First-principles data

[HSE06] MnNi2Zn [Fm-3m], (110) surface, 4.0 Å film: density of states within about 0.2 eV of the Fermi energy = 0.364 states/eV per atom, largest atomic spin magnetic moment = 4.274 Bohr magnetons
[HISS] HfZr4C4N [I4/mmm]: density of states within about 0.2 eV of the Fermi energy = 0.110 states/eV per atom
[HSEsol] AgCu2Al [Pmmn], (100) surface, 4.3 Å film: density of states within about 0.2 eV of the Fermi energy = 0.410 states/eV per atom
[PBEsol+SOC] monoclinic Rh4Co(100) surface [C2/m], film 11.4 angstroms in thickness: density of states within about 0.2 eV of the Fermi energy = 1.560 states/eV per atom, largest atomic spin magnetic moment = 1.758 Bohr magnetons, largest orbital moment magnitude on any atom = 0.100 Bohr magnetons
[PBEsol] IrPtGe2 [P21/m]: density of states within about 0.2 eV of the Fermi energy = 0.166 states/eV per atom
[r2SCAN+SOC] Ti2NbIn [P4/mmm], (110) surface, 4.7 Å film: density of states within about 0.2 eV of the Fermi energy = 1.365 states/eV per atom
[HSE06] monoclinic PtNi3(010) surface [C2/m], film 7.8 angstroms in thickness (remark: doubtful: the cells may be in different spin or electronic states, so their differences needn't come from the stated change): density of states within about 0.2 eV of the Fermi energy = 0.203 states/eV per atom, spin polarization P close to the Fermi level = -16.85 %, largest atomic spin magnetic moment = 1.189 Bohr magnetons
[vdW-DF-C09] trigonal LaScPt2Ge2(10-10) surface [P-3m1], film 3.8 angstroms in thickness: density of states within about 0.2 eV of the Fermi energy = 1.210 states/eV per atom
[HISS] orthorhombic HfTi5Ga6(001) surface [Immm], film 17.9 angstroms in thickness: density of states within about 0.2 eV of the Fermi energy = 0.524 states/eV per atom
[PBEsol] MgYAl4, thin film exposing the (100) face, t_film ≈ 9 Å, surface ∥ parent {11-20}_hex, Ag replacing the outermost Mg: density of states within about 0.2 eV of the Fermi energy = 0.529 states/eV per atom
[optB88-vdW] tetragonal NbRu3 [I4/mmm]: density of states within about 0.2 eV of the Fermi energy = 1.041 states/eV per atom, average band velocity magnitude at E_F = 4.779 10⁵ m/s
[r2SCAN+rVV10] monoclinic PtTa2Se6 [C2/m], 2D sheet, 1L nanosheet: density of states within about 0.2 eV of the Fermi energy = 0.153 states/eV per atom